DFT results

| compound | system | theory | remark | result |
|---|---|---|---|---|
| beta-Si3N4 | Zn substitutional on Si (ZnSi), charge -2 | PBEsol (partly with r2SCAN force constants) + T-matrix | not checked against measurements; the defect's scattering is probably a little low; a charged defect's resonance can depend on the cell's size; this method makes the pure crystal's conductivity far too high | lowest resonant phonon-scattering frequency (sharp or broad, from the scattering phase shifts) 4.3 THz |
| one Sr atom on a free-standing h-BN sheet, one layer thick, with a 21.8° grain boundary built from 5-7 dislocation cores with N-N bonds | at the transition state for passing through | r2SCAN+rVV10 | - | deformation energy of the sheet 9.93 eV |
| InP | In-site vacancy adjacent to a Se substitutional on P (VIn–SeP), in its lowest form at each charge | DD-r2SCAN | the spin is unsure | relaxation volume (charge 0) -4.4 Å³; slope of the formation energy with tensile biaxial strain in the (001) plane (charge 0, minimum over orientations) 1 meV/%; slope of the formation energy with tensile biaxial strain in the (001) plane (charge 0, maximum over orientations) 26 meV/%; slope of the formation energy with tensile strain under uniaxial stress along [110] (charge 0, minimum over orientations) -16 meV/%; slope of the formation energy with tensile strain under uniaxial stress along [110] (charge 0, maximum over orientations) 21 meV/% |
| MgO | Li substitutional on Mg adjacent to a Ga substitutional on Mg (LiMg–GaMg), charge -1, spin 1/2, about C2v symmetry, nucleus: O with 1 Ga at 2.03 Å, 4 Mg at 2.07 to 2.10 Å and 1 Li at 2.21 Å, 2.03 Å from the atom with the most spin, mean of 2 alike | PBEsol on HSE06 geometries | this charge is never the stable one | isotropic ¹⁷O hyperfine coupling a -98.5 MHz; axial ¹⁷O hyperfine coupling b (A∥ = a + 2b) -8.76 MHz; quadrupole coupling eQVzz/h of ¹⁷O -2.42 MHz; net spin on the atom (in its Voronoi cell) 0.063 electrons |
| bare (-111) surface of monoclinic HfO2 | Si atom (bonded to H and 3 N, and to O of the surface) of intact adsorbed SiH(NMe2)3, coverage 0.76 per nm² | r2SCAN+rVV10 | - | bond length Si-H 1.57 Å; shortest bond length Si-N 1.75 Å; longest bond length Si-N 1.91 Å; bond length Si-O (to the surface) 1.76 Å; height above the adsorbate-free surface's top heavy atom 1.2 Å |
| atomic I adsorbed on Ru(0001) precovered with 0.6 cymene per nm² | 1.59 nm² cell, cymene: p-cymene | rev-vdW-DF2 | this method missed its lab check on clean surfaces; the clean surface's cell may differ in width | change in adsorption energy from the clean surface (positive if weaker) 0.11 eV |
| zircon (ZrSiO4) | H interstitial adjacent to a La substitutional on Zr (H_i–La_Zr), charge +2, spin 1, about C1 symmetry, nucleus: La with 8 O at 2.32 to 2.48 Å and 1 H at 2.67 Å, part of the defect, 4.73 Å from the atom with the most spin | r2SCAN on HSE06 geometries | the defect's images may have set the spin's place | net spin on the atom (in its Voronoi cell) 0.015 electrons |
| low quartz (SiO2) | Li interstitial adjacent to a B substitutional on Si (Li_i–B_Si), in its lowest form at each charge | HSE06 | the supercell may bias an open shell's anisotropy; not checked against measurements | transition level above the valence band top at a hydrostatic volume change of -1.5% (+1/0) 0.747 eV; transition level above the valence band top at a hydrostatic volume change of +1.5% (+1/0) 0.814 eV; transition level above the valence band top at -2% biaxial strain in the (001) plane (+1/0) 0.731 eV; transition level above the valence band top at +2% biaxial strain in the (001) plane (+1/0) 0.865 eV; transition level above the valence band top at -1% strain under uniaxial stress along [100] in the most favourable orientation (+1/0) 0.786 eV; transition level above the valence band top at +1% strain under uniaxial stress along [100] in the most favourable orientation (+1/0) 0.821 eV |